At the GLLB-SC level, PbCd5S2Se4 (space group Cm) (uniaxial [010] strain of +0.75%) shows a CBM effective mass of 0.23 m_0.

At the r2SCAN meta-GGA level, LaYAl2O6 (space group R32) shows a CBM effective mass of 1.27 m_0.

At the DFT (PBEsol) level, ordered Hf0.5Zr0.5O2 (space group R-3m) shows a CBM effective mass of 0.83 m_0.

According to DFT (PBEsol), ordered Hf0.25Zr0.25Ti0.5O2 (space group P2) (ε = +1.5% along [010], all other strain components zero) has a CBM effective mass of 1.91 m_0.

According to DFT (PBEsol), CaH2GeO4 (space group I-42d) (at 6 GPa) has a CBM effective mass of 0.44 m_0.

At the rVV10 level, ordered In0.8Al0.2P (space group Imm2) ((100) in-plane biaxial strain of -2.4%, no out-of-plane cell relaxation) shows a CBM effective mass of 0.09 m_0.

At the DFT (PBE) level, AlBN2 (space group P3m1) (+2% biaxial strain in the (0001) plane, other dimensions held) (remark: doubtful) shows a CBM effective mass of 0.47 m_0.

At the DFT (PBEsol) level, ordered NaCl0.8Br0.2 (space group R-3m) ((0001) in-plane biaxial strain of -2.4%) shows a CBM effective mass of 0.37 m_0.